SrMgCdSi2 [P42/mmc] was studied in TM, where its DOS within ~0.2 eV of EF equals 0.358 states/eV per atom.
Within r²SCAN, CoPdAu2Sn4 [C2/m] (-2.4% biaxial strain in the (100) plane, other dimensions held) is found to have an average nearest-neighbour interatomic distance of 2.615 Å, a distance from gold to the closest atom in its first coordination shell of 2.679 Å and a largest Au–ligand distance in the first coordination shell of 2.863 Å.
Within rev-vdW-DF2, V2MnO2F8 [C2/m, no. 12] (at a pressure of 1 GPa) is found to have an atomic volume of 14 A^3/atom.
CuFeSe3 [R-3, no. 148] was studied in r²SCAN, where its net magnetization equals 0.0 Bohr magnetons per atom.